DFT results

Mg2IrO4 [C2/m] was studied in r²SCAN, where its volume equals 10 Å³ per atom.
monoclinic Sr3Y2Si3 [Pc, No. 7] was studied in r²SCAN, where its volume equals 31 Å³ per atom.
Within optB86b-vdW, monoclinic SbBrCl6 [C2/m, No. 12] is found to have a volume of 30 Å³ per atom.
Within r²SCAN, monoclinic HfNbNi2 [P21/m, No. 11] is found to have a volume of 15 Å³ per atom.